First-principles data

We ran HSE06 on MgMn2(PO4)2F2 [P1, #1] and found that its calculated minimum direct band gap is 3.08 eV. We ran HSE06 on Y2MgS4 [Pnma, #62] and found that its calculated minimum direct band gap is 3.51 eV and its calculated energy gap including spin-orbit interaction is 3.49 eV. Experimentally, Y2MgS4 (monoclinic) has a band gap of 2.38 eV. When layered LiRhO2 is calculated with HSE06, the calculated minimum direct band gap is 3.39 eV and the calculated energy gap including spin-orbit interaction is 3.36 eV. We ran HSE06 on K2YNpSe4 [P2/m] and found that its calculated minimum direct band gap is 1.58 eV. We ran r²SCAN+rVV10 on C24H18Cl4N2O8 [P-1, #2] and found that its calculated minimum direct band gap is 0.86 eV. When Sr(OH)2·H2O [Pmc21, #26] is calculated with HSE06, the calculated minimum direct band gap is 6.36 eV and the calculated energy gap including spin-orbit interaction is 6.32 eV. We ran HSE06 on AcBiTiO6 [P-31c, #163] and found that its calculated minimum direct band gap is 3.34 eV, its calculated energy gap including spin-orbit interaction is 3.31 eV and its calculated direct gap E_g,dir with spin-orbit coupling included is 3.31 eV. When low-temperature monoclinic barium bismuthate [P21/c, #14] is calculated with HSE06, the calculated minimum direct band gap is 1.79 eV, the calculated energy gap including spin-orbit interaction is 0.60 eV and the calculated direct gap E_g,dir with spin-orbit coupling included is 1.71 eV. We ran HSE06 on Fr3K2H5 [C2/m, #12] and found that its calculated minimum direct band gap is 3.07 eV, its calculated energy gap including spin-orbit interaction is 3.03 eV and its calculated direct gap E_g,dir with spin-orbit coupling included is 3.03 eV. When CuCr2PaO8 [I-4m2, #119] is calculated with HSE06, the calculated minimum direct band gap is 1.63 eV and the calculated energy gap including spin-orbit interaction is 1.59 eV. We ran r²SCAN on Na3AlP3O9N [P213, #198] and found that its calculated minimum direct band gap is 5.89 eV. When Eu2MgNpO6 [P-1, #2] is calculated with HSE06, the calculated minimum direct band gap is 0.20 eV. When RbIO2Cl2 [Cmcm] is calculated with HSE06, the calculated minimum direct band gap is 4.51 eV, the calculated energy gap including spin-orbit interaction is 4.46 eV and the calculated direct gap E_g,dir with spin-orbit coupling included is 4.46 eV. When KSmP4O12 [C2/c] is calculated with r²SCAN (remark: 4f levels left out), the calculated minimum direct band gap is 6.28 eV. We ran HSE06 on CsGeSbBr6 [P312, #149] and found that its calculated minimum direct band gap is 3.53 eV, its calculated energy gap including spin-orbit interaction is 3.33 eV and its calculated direct gap E_g,dir with spin-orbit coupling included is 3.39 eV. When cesium strontium fluoride [Pm-3m, #221] is calculated with HSE06, the calculated minimum direct band gap is 8.39 eV and the calculated energy gap including spin-orbit interaction is 8.35 eV. We ran HSE06 on NaSrHfSbO6 [F-43m, #216] and found that its calculated minimum direct band gap is 5.46 eV, its calculated energy gap including spin-orbit interaction is 5.46 eV and its calculated direct gap E_g,dir with spin-orbit coupling included is 5.46 eV. When NaLiNi(PO4)F [P21/c, #14] is calculated with HSE06, the calculated minimum direct band gap is 5.95 eV. We ran r²SCAN+rVV10 on CsMgBiPo3 [P21/m, #11] and found that its calculated minimum direct band gap is 1.39 eV and its calculated energy gap including spin-orbit interaction is 0.22 eV. We ran HSE06 on BaYNiSe3 [Cmcm, #63] and found that its calculated minimum direct band gap is 1.24 eV. We ran HSE06 on CsK2Mo3F12 [R-3m] and found that its calculated minimum direct band gap is 3.54 eV. We ran HSE06 on BaCuN [C2/c, #15] and found that its calculated minimum direct band gap is 0.56 eV, its calculated energy gap including spin-orbit interaction is 0.56 eV and its calculated direct gap E_g,dir with spin-orbit coupling included is 0.56 eV. We ran HSE06 on RbLiPbSe2 [C2/m, #12] and found that its calculated minimum direct band gap is 2.15 eV, its calculated energy gap including spin-orbit interaction is 1.88 eV and its calculated direct gap E_g,dir with spin-orbit coupling included is 1.95 eV. When RbCaNdCl6 [P-31c, #163] is calculated with HSE06 (remark: 4f levels left out), the calculated minimum direct band gap is 6.63 eV.